Calculated properties

Compound & Case & Method & Remark & Result \\
\hline
a 4-layer stack of InSe in AbbA BaaB AccA CaaC stacking & sites lettered from the bottom, anions in capitals & HSE06 on r2SCAN+rVV10 geometries & not checked against measurements & average electrostatic potential at the atoms of layer 2 relative to those of layer 1 (layers numbered from the bottom) 13.9 mV; average electrostatic potential at the atoms of layer 3 relative to those of layer 2 (layers numbered from the bottom) 0.1 mV; average electrostatic potential at the atoms of layer 4 relative to those of layer 3 (layers numbered from the bottom) -13.4 mV \\
Ga vacancy near the amorphous Al2O3/amorphous InGaZnO4 interface & 0.4 Å into the amorphous InGaZnO4 from interface 1 & HSE06 & one site in one model; a metastable level; the glass itself may hold the carrier; the defect moves or rebonds away from this site; includes a wider rearrangement of the stack; this method missed its lab check & Fermi level above the amorphous InGaZnO4 VBM at which charge states +3 and +2 have equal formation energy 0.77 eV \\
IrH⁻ + Cl dissociation channel of isolated IrHCl⁻ & - & ωB97M-V//ωB97X-D3(BJ) & not checked against measurements; unsure, as CCSD(T) disagrees & fragmentation energy at 0 K 4.99 eV \\
hydroxylated m-ZrO2(-111) surface (4.5 bridging OH/nm²) & reaction O-[C5H13O2Si]* + Hf(NMe2)4 → O-Hf(NMe2)3* + [C5H13O2Si]NMe2* (Hf(NMe2)4 = tetrakis(dimethylamido)hafnium) at a full inhibitor layer of trimethoxy(propyl)silane (bound by Si(nPr)(OMe)3 + H* → SiC5H13O2* + CH4O; 2.3 per nm²), less one molecule per cell,, 1.33 nm² cell & ωB97M-V//r2SCAN+rVV10 & not checked against measurements; from a constrained structure, not a true saddle; the true top may be higher & transition-state energy referenced to the reactants at infinite separation 0.12 eV; activation energy from the adsorbed state 2.94 eV \\
AlMe2Cl adsorbed on GaN(0001), with OH on three in four of the top Ga atoms and H2O on the rest & coverage 0.95 per nm², intact & r2SCAN+rVV10 in VASP & not checked against measurements; the slab has an unscreened polarization field; the surface is metastable, as it has a lower form & Ead with ½ E([AlMe2Cl]2) as the gas-phase reference -1.06 eV \\
the reaction CHCCHCHC* → CHCHC* + CHC* on N-terminated ε-TaN(10-11) & - & harmonic transition-state theory on r2SCAN+rVV10//rev-vdW-DF2 & the same calculation in rev-vdW-DF2 missed its lab check on barriers; the barrier may be far too high, as the path may not begin at the reactant's lowest pose & log10 of the forward rate constant in s⁻¹ at 200 °C -0.8; log10 of the forward rate constant in s⁻¹ at 300 °C 1.6; log10 of the forward rate constant in s⁻¹ at 400 °C 3.3; log10(k_rev/s⁻¹) at 300 °C, per site at unit coverages -1.3 \\
ZnMe2 adsorbed on α-quartz SiO2(0001) with 9.7 geminal silanols per nm² & coverage 0.70 per nm², intact & r2SCAN+rVV10 & this method missed its lab check & binding energy to the surface (negative if bound) -0.45 eV \\
clean m-HfO2(001) & C atom (in CH3; bonded to 3 H, and to Hf of the surface) of reacted AlMe3 (split into C2H6Al (on Hf and O) and CH3 (on Hf)), coverage 0.95 per nm² & r2SCAN ΔSCF on r2SCAN+rVV10 geometries & its lab check passed, but had no case like this; the surface is metastable, as it has a lower form; other products may be lower & C 1s core ionization energy (relative to the vacuum level of the surface with no adsorbate, calibrated using one experimental peak) 288.24 eV \\